{"compound": "ScPdAg", "space_group": "I4mm", "method": "PBEsol", "remark": "without LO-TO splitting", "highest zone-center phonon frequency [cm⁻¹]": 228}
{"compound": "Ba₇Ca", "space_group": "Fm3̄m", "system": "lithium on the calcium site, on 1 of 4 sublattice sites", "method": "PBEsol", "substitution energy [eV]": 0.36}
{"compound": "silicon diarsenide (SiAs₂)", "system": "neutral missing silicon atom (site 2 of 2) in a sheet, supercell size: 48 atoms", "method": "HSE06", "electron affinity [eV]": 4.80}
{"compound": "Ag₂Zn₂TeO₆", "space_group": "C2/m", "method": "MACE-MPA-0 (machine-learned potential)", "shear modulus (Hill average) [GPa]": 22.45, "Young's modulus (Hill average) [GPa]": 60.54, "Poisson's ratio (Hill average)": 0.348, "longitudinal speed of sound in a polycrystal [km/s]": 4.083, "transverse speed of sound in a polycrystal [km/s]": 1.969, "elastic Debye temperature [K]": 268.0}
{"compound": "(100)-oriented ScTi₂PtN surface", "space_group": "I4/mcm", "system": "slab thickness = 5.7 Å", "method": "HISS", "remark": "doubtful: it includes the strain energy of another functional's geometry", "surface energy [J/m²]": 2.12}
{"compound": "Ca₃ScCu₃Au", "space_group": "I4/mmm", "method": "PBEsol", "volume [Å³ per atom]": 20.6}
{"compound": "La₂PdNi₄Sb₃", "space_group": "P4̄m2", "system": "neutral nickel-on-antimony antisite defect (4-fold site), supercell size: 30 atoms", "method": "r2SCAN+rVV10", "density of states within about 0.4 eV of the Fermi level [states/eV per atom]": 0.787}
{"compound": "Mn₃Ge", "space_group": "R3̄m", "method": "PBEsol+SOC", "net magnetic moment [μB per atom]": 1.78, "observed": "Mn3Ge (D0_22, I4/mmm): saturation moment per atom 0.23 μB (298 K, composition Mn3.4Ge)"}
{"compound": "MgCu₂P₂O₈", "space_group": "P1", "method": "GAM", "calculated widest gap near the Fermi level [eV]": 3.527, "calculated gap between filled and empty levels [eV]": 0.238}
{"compound": "MgSc₂Br₆", "space_group": "C2/m", "system": "atomically thin sheet, 2-layer", "method": "N12", "density of states within about 0.2 eV of the Fermi level [states/eV per atom]": 0.684}
{"compound": "(010)-oriented Sr₃Ga₄ surface", "space_group": "Immm", "system": "slab thickness = 4.7 Å", "method": "PET-OMat-S (machine-learned potential)", "surface energy [J/m²]": 0.53}
{"compound": "theta-MnN", "space_group": "I4/mmm", "system": "V substituting for Mn, 1 in 16", "method": "r2SCAN", "density of states within about 0.4 eV of the Fermi level [states/eV per atom]": 0.331, "spin polarisation near the Fermi level [%]": -7.42, "largest spin moment on one atom [μB]": 3.506}
{"compound": "(001)-oriented TaRh surface", "space_group": "P2/m", "system": "slab thickness = 11.3 Å", "method": "r2SCAN+SOC", "work function [eV]": 4.49}
{"compound": "Mo₂SeTe₃", "space_group": "P1", "system": "chlorine on the selenium site (site 1 of 2), on 1 of 4 sublattice sites", "method": "HSE06", "remark": "doubtful: it includes the strain energy of another functional's geometry", "substitution energy [eV]": 0.90}
{"compound": "Pt₂NiGe₄", "space_group": "R3̄m", "method": "SOGGA", "remark": "doubtful: it includes the strain energy of another functional's geometry", "formation energy [eV per atom]": -0.37}
{"compound": "Co₂Ag₃Cu₃", "space_group": "C2/m", "method": "r2SCAN", "calculated band gap [eV]": 0.00}